First-principles data

trigonal SrPa2O6 (space group P-31m, No. 162) | r²SCAN | shear modulus: 37 GPa | elastic modulus: 96 GPa
Cu2Ti6O13 (space group C2/m) | HSE06 | theoretical lowest direct bandgap: 2.47 eV